[rVV10] aluminum carbide Al2C in P6_3/mmc: DOS within ~0.2 eV of EF = 0.045 states/eV per atom
[HSE03] YPt2Cu intermetallic in I4/mmm, (100) surface plane, 4.1-Å-thick slab: DOS within ~0.2 eV of EF = 0.363 states/eV per atom
[HISS] W7Cr6 intermetallic in R-3m, (10-11) surface plane, 12.4-Å-thick slab: DOS within ~0.2 eV of EF = 0.638 states/eV per atom
[r2SCAN meta-GGA] SrOsO3 in C2/m: DOS within ~0.2 eV of EF = 0.272 states/eV per atom
[HSE12s] scandium tin oxide Sc6Sn2O, film, in (0001) orientation,, ~10 Å thick, indexed on the ordered crystal's axes, outermost Sc replaced by Ga: DOS within ~0.2 eV of EF = 0.517 states/eV per atom
[HSE12s] rock salt InSe(001) in Fm-3m, 14.5-Å-thick slab: DOS within ~0.2 eV of EF = 0.378 states/eV per atom
[r2SCAN meta-GGA] Y3NiSn5 intermetallic in P-62m, (10-10) surface plane, 13.3-Å-thick slab: DOS within ~0.2 eV of EF = 0.480 states/eV per atom
[r2SCAN+SOC] Sc6GeS5(010) in C2/m, 11.0-Å-thick slab: DOS within ~0.2 eV of EF = 0.520 states/eV per atom
[DFT (PBEsol)] TaRu3Al2 intermetallic in P4/mmm: DOS within ~0.2 eV of EF = 0.372 states/eV per atom, G_Hill = 123.8 GPa, VRH Young's modulus = 316.3 GPa, single-crystal elastic constant C11 = 429.7 GPa, single-crystal elastic constant C12 = 142.7 GPa, single-crystal elastic constant C13 = 145.0 GPa
[DFT-LDA] RuCuAl2 intermetallic in Fm-3m: DOS within ~0.2 eV of EF = 0.401 states/eV per atom, ⟨vF⟩ = 6.880 10⁵ m/s
[SCAN+rVV10] MgZrAg intermetallic, film, in (110) orientation,, thickness ≈ 12 Å, indices referred to the ordered cell: DOS within ~0.2 eV of EF = 0.689 states/eV per atom
[HSE12s] Ti2Ni2Ga intermetallic in P4/mbm: DOS within ~0.2 eV of EF = 0.401 states/eV per atom
[r2SCAN meta-GGA] manganese aluminum oxide Mn2AlO6 in P-31m, (10-10) surface plane, 16.3-Å-thick slab: DOS within ~0.2 eV of EF = 0.391 states/eV per atom, spin polarization ratio near the Fermi energy = 99.96 %, maximum spin magnetic moment on a single atom = 2.498 μB
[vdW-DF-C09] TiZn3 intermetallic in P6_3/mmc, (0001) surface plane, 4.3-Å-thick slab: DOS within ~0.2 eV of EF = 0.848 states/eV per atom
[DFT-LDA] titanium gallium nitride Ti2GaN in R3m, (11-20) surface plane, 7.4-Å-thick slab: DOS within ~0.2 eV of EF = 0.795 states/eV per atom
[DFT (PBEsol)] Pt3Ag2 in R-3m, (10-11) surface, 4.8 Å film: DOS within ~0.2 eV of EF = 1.157 states/eV per atom
[PBEsol+SOC] D03 Mg3Pr(110), 5.2-Å-thick slab (remark: doubtful): DOS within ~0.2 eV of EF = 2.354 states/eV per atom
[r2SCAN+rVV10] lanthanum platinum germanide LaPt2Ge in Cmcm, (100) surface plane, 10.2-Å-thick slab: DOS within ~0.2 eV of EF = 0.522 states/eV per atom
[HSE06 hybrid DFT] hafnium cobalt germanide Hf2Co3Ge, film, in (10-10) orientation,, ~9 Å thick, indexed on the ordered crystal's axes, outermost Co replaced by Cu: DOS within ~0.2 eV of EF = 0.423 states/eV per atom
[rev-vdW-DF2] CaPt3P in I4mm, (100) surface, 8.0 Å film: DOS within ~0.2 eV of EF = 0.397 states/eV per atom
[DFT (PBEsol)] strontium molybdenum fluoride SrMoF6 in Fm-3m, (001) surface plane, 13.0-Å-thick slab: DOS within ~0.2 eV of EF = 0.790 states/eV per atom, spin polarization ratio near the Fermi energy = 100 %, maximum spin magnetic moment on a single atom = 1.347 μB
[HSE06 hybrid DFT] ZrTiSi4 in P-1, (010) surface, 15.1 Å film: DOS within ~0.2 eV of EF = 0.240 states/eV per atom
[HSE06 hybrid DFT] rubidium silver indium chloride RbAgInCl6 in C2, (100) surface plane, 10.4-Å-thick slab: DOS within ~0.2 eV of EF = 0.415 states/eV per atom
[r2SCAN meta-GGA] calcium platinum arsenide CaPtAs in P-6m2: DOS within ~0.2 eV of EF = 0.435 states/eV per atom, ⟨vF⟩ = 6.402 10⁵ m/s
[TM] TiSnSe4 in C2/m, sheet, 1 layer: DOS within ~0.2 eV of EF = 0.217 states/eV per atom
[HSE06 hybrid DFT] molybdenum phosphide MoP in I4_1md, (110) surface plane, 6.8-Å-thick slab: DOS within ~0.2 eV of EF = 0.479 states/eV per atom
[GAM] molybdenum arsenide MoAs2 in C2/m: DOS within ~0.2 eV of EF = 0.354 states/eV per atom
[DFT-LDA] CoSeBr in Pmmn: DOS within ~0.2 eV of EF = 0.460 states/eV per atom, maximum spin magnetic moment on a single atom = 0.000 μB
[DFT (PBEsol)] Sr2Ga2Al intermetallic in C2/m, (010) surface plane, 6.9-Å-thick slab: DOS within ~0.2 eV of EF = 0.574 states/eV per atom
[v2-sregTM] CrB-type YSi(001), 22.8-Å-thick slab: DOS within ~0.2 eV of EF = 0.556 states/eV per atom
[TM] RuNi4Al5 intermetallic in C2/m: DOS within ~0.2 eV of EF = 0.494 states/eV per atom
[DFT-LDA] Mg2Rh3In in Cmmm, (010) surface, 13.2 Å film: DOS within ~0.2 eV of EF = 0.544 states/eV per atom